Computed values

| Crystal | Symmetry | Case | Method | Result |
|---|---|---|---|---|
| intermetallic Ta3Co5 | Cmmm | at 4 GPa | r2SCAN | distance from Ta to its farthest first-shell neighbor 2.965 angstrom; dilatation ΔV/V -1.543 % |
| intermetallic MnCr | P4/nmm | - | r2SCAN | average DOS within approximately ±0.2 eV of the Fermi level 1.131 states/eV per atom; mean magnitude of the group velocity on the Fermi surface 2.746 10⁵ m/s |